## Fm-3m CsH(110) on Fd-3m ZnAl2O4(110)
r2SCAN+rVV10 results
work of separation (WoS): 1.04 J m⁻²
d_min (film–substrate): 1.57 angstrom
interface dipole: -1.91 eV

## Ag3Sn(100)/Ru(10-10) stack, coincidence cell 4
r2SCAN+rVV10 results
work of separation (WoS): 3.18 J m⁻²
d_min (film–substrate): 2.67 angstrom
contact potential difference Φ(Ag3Sn) − Φ(Ru): -0.365 eV

## Pnma CaZrO3(001) on P-4m2 AlInP2(100) [zincblende (110)]
r2SCAN+rVV10 results
work of separation (WoS): 1.94 J m⁻²
d_min (film–substrate): 1.77 angstrom
interface dipole: -1.86 eV

## CaF2(110)/NaLuS2(10-14) stack, coincidence cell 2
r2SCAN+rVV10 results
work of separation (WoS): 1.03 J m⁻²
d_min (film–substrate): 2.19 angstrom
interface dipole: -1.56 eV